We ran transition-state theory on rev-vdW-DF2//r²SCAN+rVV10 on MoO2Cl2 adsorbed on θ-TaN(0001) with a complete NH layer occupying the sites of the next N layer (0.89 nm² surface unit cell) (remark: not checked against measurements; crowded by its periodic images; its electronic state is in doubt; the adsorbed molecule is an ion) and found that its molecular desorption activation energy from the local Arrhenius slope at 250 °C is 0.57 eV, its log10[k_des,mol (s⁻¹)] at 150 °C is 9.2, its log10[k_des,mol (s⁻¹)] at 250 °C is 10.5, its log10[k_des,mol (s⁻¹)] at 350 °C is 11.4 and its log10[k_des,mol (s⁻¹)] at 450 °C is 12.0.
When (cyclopentadienyl)trimethoxohafnium adsorbed on a full inhibitor layer of butanethiol (bound by BuSH → C4H9S* + ½ H2; 6.1 per nm²), less one molecule per cell, on bare tungsten(110) (1.48 nm² surface unit cell) is calculated with transition-state theory on r²SCAN+rVV10 (remark: not checked against measurements; the reference layer relaxed to a lower form; with estimated vibrations), the molecular desorption activation energy from the local Arrhenius slope at 250 °C is 0.61 eV, the log10 of the prefactor of molecular desorption in s⁻¹ at 250 °C is 18.3, the log10[k_des,mol (s⁻¹)] at 150 °C is 11.0 and the log10[k_des,mol (s⁻¹)] at 250 °C is 12.4.
We ran transition-state theory on r²SCAN+rVV10 on H2O adsorbed on a full inhibitor layer of ethanol (bound by EtOH → C2H5O* + ½ H2; 4.2 per nm²) on bare platinum(111) (1.67 nm² surface unit cell) (remark: this method missed its lab check on layers' densities and losses) and found that its molecular desorption activation energy from the local Arrhenius slope at 250 °C is 0.65 eV, its log10 of the prefactor of molecular desorption in s⁻¹ at 250 °C is 16.2, its log10[k_des,mol (s⁻¹)] at 150 °C is 8.4, its log10[k_des,mol (s⁻¹)] at 250 °C is 9.9, its log10[k_des,mol (s⁻¹)] at 350 °C is 10.9 and its log10[k_des,mol (s⁻¹)] at 450 °C is 11.6.
When H2 adsorbed on amorphous MoO3 with 4.1 OH per nm² (a model of molybdenum's native oxide), carrying the product of O-H* + Ru(EtCp)(NC4H4) → O-Ru(EtCp)* + pyrrole (1.46 nm² cell) is calculated with transition-state theory on optB88-vdW//r²SCAN+rVV10 (remark: not checked against measurements; one patch of a glass that a learned potential made; the precursor's own reaction is doubtful), the molecular desorption activation energy from the local Arrhenius slope at 250 °C is 0.04 eV, the log10[k_des,mol (s⁻¹)] at 150 °C is 12.1, the log10[k_des,mol (s⁻¹)] at 250 °C is 12.2, the log10[k_des,mol (s⁻¹)] at 350 °C is 12.2 and the log10[k_des,mol (s⁻¹)] at 450 °C is 12.3.
We ran transition-state theory on rev-vdW-DF2//r²SCAN+rVV10 on bis(1-dimethylamino-2-propoxo)copper adsorbed on a full inhibitor layer of (dimethylamino)trimethylsilane (bound by SiMe3(NMe2) + H* → SiC3H9* + C2H7N; 0.7 per nm²) on SiOCH model surface of methylated a-SiO₂ (2.8 Si-CH₃/nm², 1.4 OH/nm²) (1.45 nm² surface unit cell) (remark: not checked against measurements; one patch of a glass that a learned potential made; the slab may have a lower form; with estimated vibrations) and found that its molecular desorption activation energy from the local Arrhenius slope at 250 °C is 0.68 eV, its log10[k_des,mol (s⁻¹)] at 150 °C is 11.0 and its log10[k_des,mol (s⁻¹)] at 250 °C is 12.5.
When H2 adsorbed on hydroxylated monoclinic ZrO2(-111), with 4.5 bridging OH per nm², carrying the product of Mo(C6H6)2 → Mo(C6H6)* + C6H6 (1.33 nm² surface unit cell) is calculated with transition-state theory on ωB97M-V//r²SCAN+rVV10 (remark: not checked against measurements; the precursor's own reaction is doubtful), the molecular desorption activation energy from the local Arrhenius slope at 250 °C is 0.04 eV, the log10[k_des,mol (s⁻¹)] at 150 °C is 12.7, the log10[k_des,mol (s⁻¹)] at 250 °C is 12.8, the log10[k_des,mol (s⁻¹)] at 350 °C is 12.8 and the log10[k_des,mol (s⁻¹)] at 450 °C is 12.8.
When MoCl5 adsorbed on a full inhibitor layer of aniline (bound by aniline → C6H6N* + ½ H2; 3.9 per nm²), less one molecule per cell, on bare copper(100) (1.01 nm² surface unit cell) is calculated with transition-state theory on r²SCAN+rVV10 (remark: not checked against measurements; the inhibitors move aside, over an unknown barrier; with estimated vibrations), the molecular desorption activation energy from the local Arrhenius slope at 400 °C is 3.72 eV, the log10 of the prefactor of molecular desorption in s⁻¹ at 400 °C is 17.6, the log10[k_des,mol (s⁻¹)] at 250 °C is -18.3, the log10[k_des,mol (s⁻¹)] at 400 °C is -10.3 and the log10[k_des,mol (s⁻¹)] at 550 °C is -5.2.
We ran transition-state theory on r²SCAN+rVV10 on H2O adsorbed on a full inhibitor layer of benzenethiol (bound by PhSH → C6H5S* + ½ H2; 1.9 per nm²) on bare ruthenium(0001) (1.57 nm² surface unit cell) (remark: this method missed its lab check on layers' densities and losses) and found that its molecular desorption activation energy from the local Arrhenius slope at 250 °C is 0.28 eV, its log10 of the prefactor of molecular desorption in s⁻¹ at 250 °C is 14.4, its log10[k_des,mol (s⁻¹)] at 150 °C is 11.0, its log10[k_des,mol (s⁻¹)] at 250 °C is 11.7, its log10[k_des,mol (s⁻¹)] at 350 °C is 12.1 and its log10[k_des,mol (s⁻¹)] at 450 °C is 12.4.
When bis(ethylcyclopentadienyl)ruthenium adsorbed on a full inhibitor layer of butanethiol (bound by BuSH → C4H9S* + H*; 2.5 per nm²), less one molecule per cell, on bare TiC(100) (1.21 nm² cell) is calculated with transition-state theory on r²SCAN+rVV10 (remark: not checked against measurements; with estimated vibrations), the molecular desorption activation energy from the local Arrhenius slope at 250 °C is 1.11 eV, the log10 of the prefactor of molecular desorption in s⁻¹ at 250 °C is 18.2, the log10[k_des,mol (s⁻¹)] at 150 °C is 5.0, the log10[k_des,mol (s⁻¹)] at 250 °C is 7.5 and the log10[k_des,mol (s⁻¹)] at 350 °C is 9.2.
When H2O adsorbed on a full inhibitor layer of isopropanol (bound by iPrOH + OH* → C3H7O* + H2O; 5.0 per nm²) on amorphous HfO₂ with 6.7 OH/nm² (1.19 nm² surface unit cell) is calculated with transition-state theory on optB88-vdW//r²SCAN+rVV10 (remark: r2SCAN+rVV10 missed its lab check on layers' densities and losses; one patch of a glass that a learned potential made), the molecular desorption activation energy from the local Arrhenius slope at 250 °C is 0.73 eV, the log10[k_des,mol (s⁻¹)] at 150 °C is 7.9, the log10[k_des,mol (s⁻¹)] at 250 °C is 9.6, the log10[k_des,mol (s⁻¹)] at 350 °C is 10.7 and the log10[k_des,mol (s⁻¹)] at 450 °C is 11.5.
When MoO2Cl2 adsorbed on a full inhibitor layer of 1-octanethiol (bound by OctSH → C8H17S* + ½ H2; 5.9 per nm²), less one molecule per cell, on bare Mo(110) (1.54 nm² cell) is calculated with transition-state theory on optB88-vdW//r²SCAN+rVV10 (remark: not checked against measurements; it binds more strongly between the inhibitors; the adsorbed precursor has a lower state, perhaps behind a barrier; the reference layer relaxed to a lower form; with estimated vibrations), the molecular desorption activation energy from the local Arrhenius slope at 400 °C is 0.62 eV, the log10[k_des,mol (s⁻¹)] at 250 °C is 10.4, the log10[k_des,mol (s⁻¹)] at 400 °C is 11.8 and the log10[k_des,mol (s⁻¹)] at 550 °C is 12.6.
When (cyclopentadienyl)tris(dimethylamido)hafnium adsorbed on Si(100)-(2×1) with one Si–NH₂ and one Si–H per dimer and all Si–NH₂ sites along the same edge of the row (1.18 nm² surface unit cell) is calculated with transition-state theory on ωB97M-V//r²SCAN+rVV10 (remark: not checked against measurements), the molecular desorption activation energy from the local Arrhenius slope at 250 °C is 0.76 eV, the log10[k_des,mol (s⁻¹)] at 150 °C is 10.2 and the log10[k_des,mol (s⁻¹)] at 250 °C is 12.0.
We ran transition-state theory on rev-vdW-DF2//r²SCAN+rVV10 on H2 adsorbed on a full inhibitor layer of trimethoxy(propyl)silane (bound by Si(nPr)(OMe)3 + H* → SiC5H13O2* + CH4O; 1.8 per nm²) on TiN(111), with a full layer of O in the places of the next N, and H on one O in three (1.62 nm² cell) (remark: r2SCAN+rVV10 missed its lab check on layers' densities and losses) and found that its molecular desorption activation energy from the local Arrhenius slope at 250 °C is 0.01 eV, its log10[k_des,mol (s⁻¹)] at 150 °C is 12.8, its log10[k_des,mol (s⁻¹)] at 250 °C is 12.8, its log10[k_des,mol (s⁻¹)] at 350 °C is 12.8 and its log10[k_des,mol (s⁻¹)] at 450 °C is 12.8.
When bis(acetylacetonato)dioxomolybdenum adsorbed on a full inhibitor layer of aniline (bound by aniline + OH* → C6H6N* + H2O; 4.5 per nm²), less one molecule per cell, on amorphous Al2O3 with 7.2 OH per nm² (1.11 nm² cell) is calculated with transition-state theory on optB88-vdW//r²SCAN+rVV10 (remark: not checked against measurements; crowded by its periodic images; one patch of a glass that a learned potential made; the slab has a lower form; with estimated vibrations), the molecular desorption activation energy from the local Arrhenius slope at 250 °C is 1.00 eV, the log10[k_des,mol (s⁻¹)] at 150 °C is 6.6, the log10[k_des,mol (s⁻¹)] at 250 °C is 8.9 and the log10[k_des,mol (s⁻¹)] at 350 °C is 10.5.
When H2O adsorbed on a full inhibitor layer of acetic acid (bound by AcOH → C2H3O2* + ½ H2; 6.8 per nm²) on bare Co(0001) (1.47 nm² cell) is calculated with transition-state theory on r²SCAN+rVV10 (remark: this method missed its lab check on layers' densities and losses), the molecular desorption activation energy from the local Arrhenius slope at 250 °C is 0.54 eV, the log10 of the prefactor of molecular desorption in s⁻¹ at 250 °C is 16.5, the log10[k_des,mol (s⁻¹)] at 150 °C is 10.1, the log10[k_des,mol (s⁻¹)] at 250 °C is 11.3, the log10[k_des,mol (s⁻¹)] at 350 °C is 12.1 and the log10[k_des,mol (s⁻¹)] at 450 °C is 12.7.